First-principles data

Ta4IrRhNi16 (P-1) | HSE | formation energy -0.17 eV per atom
HfZr2Se4 (P1) | r²SCAN | formation energy -1.48 eV per atom
CaIn2PbBr6 (R3) | mBEEF | formation energy -1.34 eV per atom
VNiGa (I4mm) | HSE (remark: doubtful: it includes the strain energy of another functional's geometry) | formation energy -0.28 eV per atom